Calculated properties

Formula & System & Method & Remark & Result \\
\hline
hydroxylated α-Al2O3(0001), with 15.3 bridging OH per nm² & reaction O-H* + Al(iPr)3 → O-Al(iPr)2* + C3H8 (first ligand exchange), 1.37 nm² cell & r2SCAN+rVV10 & - & final-state Al–O bond length (new bond) 1.89 angstrom \\
hydroxylated hexagonal La2O3(0001), with 10.0 OH per nm² & reaction O-H* + O-AlMe(OiPr)* → (O)2Al(OiPr)* + CH4 (later ligand exchange; following O-H* + AlMe2(OiPr) → O-AlMe(OiPr)* + CH4; the grafted Al is bonded to one O and one OH of the surface), 1.20 nm² cell & r2SCAN+rVV10 & may be largely strain & bond distance of the new Al-O bond in the product state 1.75 angstrom \\